PBEsol ΔSCF on r²SCAN+rVV10 geometries predicts that a surface Rh atom (bonded to 9 Rh, and to Cl of the adsorbate; level with the adsorbate-free surface's top heavy atom; one of 4 alike) beside the adsorbed product of the step TaCl5 → TaCl4* + Cl* on clean (111) surface of rhodium (coverage 1.01 per nm²) (remark: its lab check passed, but had no case like this; the product may have lower forms) has a binding energy of the Rh 3d5/2 photoemission line (zero at the Fermi level, calibrated using one measured line) of 306.89 eV and a Rh 3d5/2 chemical shift referenced to the substrate's own Rh 3d5/2 line of -0.33 eV.